Calculated properties

r²SCAN gives Co₂Pd₃Ni₄(001) surface in C2/m, monoclinic (11.0 Å thick film) a net magnetic moment μ of 0.9 μB/atom.
r²SCAN gives FeOsAl₄ in Pmc2₁, orthorhombic a net magnetic moment μ of 0.2 μB/atom.
r²SCAN gives cobalt metastannate (CoSnO₃) in R-3, rhombohedral a net magnetic moment μ of 0.6 μB/atom.
r²SCAN gives V₃CrPt₄ in I4/mmm, tetragonal (remark: doubtful) a net magnetic moment μ of 0.2 μB/atom.